First-principles data

DFT-PBEsol run on Cs2SrCaI2Br4 (space group I4/mmm) finished: effective mass of electrons = 0.32 m₀
DFT-PBEsol run on Al3PAsSb (space group Cm, monoclinic) finished: effective mass of electrons = 0.32 m₀
DFT-PBEsol run on Ca6S5Te (space group C2/m, monoclinic) (remark: doubtful) finished: effective mass of electrons = 0.40 m₀
r2SCAN+D3(BJ)-ATM run on HfSn4S6Se4 (space group P3m1, trigonal) finished: effective mass of electrons = 0.46 m₀
DFT-PBEsol run on Sc2WN4 (space group Fddd, orthorhombic) finished: effective mass of electrons = 0.35 m₀
DFT-r2SCAN run on K4SnGeSe2Te2 (space group Pm) finished: effective mass of electrons = 0.37 m₀
AK13 run on Cd7S4Se3 (space group R3m, rhombohedral) finished: effective mass of electrons = 0.24 m₀
DFT-PBEsol run on Ba2SrCaO4 (space group P2/m) finished: effective mass of electrons = 0.52 m₀
optB88-vdW run on Rb2AuAgSe2 (space group C2/m, monoclinic) finished: effective mass of electrons = 0.62 m₀
DFT-PBEsol run on CsAuHgTe2 (space group Cmme, orthorhombic) finished: effective mass of electrons = 0.39 m₀
DFT-PBEsol run on ZrAuAl (space group F-43m, cubic) finished: effective mass of electrons = 0.30 m₀
DFT-PBEsol run on Na4GaI2Cl3 (space group Cm, monoclinic) finished: effective mass of electrons = 0.86 m₀
DFT-PBEsol run on Pb8SSe3Te4 (space group R-3m, rhombohedral) finished: effective mass of electrons = 0.13 m₀
DFT-PBEsol run on SrSc2ZrO6 (space group P-3m1) finished: effective mass of electrons = 1.08 m₀
DFT-PBEsol run on Sr2YScAg2Se6 (space group Cm, monoclinic) finished: effective mass of electrons = 0.42 m₀
GLLB-SC run on CaSnSe2 (space group R-3m) finished: effective mass of electrons = 0.25 m₀
DFT-PBEsol run on YLuSi2O7 (space group C2, monoclinic) finished: effective mass of electrons = 0.49 m₀
DFT-PBEsol run on Ca2Nb2O7 (space group C2/m, monoclinic) (remark: doubtful) finished: effective mass of electrons = 2.41 m₀
DFT-r2SCAN run on LaYV2O8 (space group I-4, tetragonal) finished: effective mass of electrons = 2.11 m₀
DFT-PBEsol run on LiNbO3-type MgTiO3 finished: effective mass of electrons = 1.81 m₀
DFT-PBEsol run on KNaBaSn (space group F-43m, cubic) (remark: doubtful) finished: effective mass of electrons = 0.28 m₀
DFT-PBEsol run on BeZnGe2N4 (space group I-4) finished: effective mass of electrons = 0.25 m₀
EV93 run on Be2RuH6 (space group Fm-3m, cubic) finished: effective mass of electrons = 0.71 m₀
DFT-PBEsol run on YWN3 (space group Pm, monoclinic) finished: effective mass of electrons = 0.27 m₀